DFT results

We ran HSE06 on r2SCAN geometries on an O atom (bonded to 2 Ga and 1 Zn; 3.22 Å from the defect) at an O vacancy (charge 0; the missing O was bonded to 1 In and 2 Zn; nearest metals Zn at 1.7 Å, Zn at 1.7 Å, In at 2.5 Å, Ga at 3.6 Å and Zn at 3.6 Å) in melt-quenched amorphous InGaZnO4 (quench rate 270 K/ps) (remark: such values missed their lab check; a learned potential made the glass) and found that its ¹⁷O quadrupole coupling constant (C_Q) is 5.21 MHz.